DFT results

At the N12 level, a neutral vacant Ir site (Va_Ir) in BaPtIrGe2 (#119) (25 atoms/cell) shows a density of states N(E) averaged over approximately EF ± 0.4 eV of 0.463 states/eV per atom.